DFT results

When Pb substituting for Sb in Zr5FeSb3 [P63/mcm] (1 in 12) is calculated with HSE, the near-Fermi-level density of states (DOS, window half-width ≈ 0.4 eV) is 0.490 states/eV per atom and the spin polarisation near the Fermi level is 12.60 %.
When BaPd3Ga2 [P6/mmm] is calculated with HSE, the near-Fermi-level density of states (DOS, window half-width ≈ 0.4 eV) is 0.245 states/eV per atom.
We ran GGA-PBEsol on Zr3PtNi2Zn3 [P31m] and found that its near-Fermi-level density of states (DOS, window half-width ≈ 0.4 eV) is 0.713 states/eV per atom.
When Sc5BiTe4 [Immm] is calculated with HISS, the near-Fermi-level density of states (DOS, window half-width ≈ 0.4 eV) is 0.540 states/eV per atom.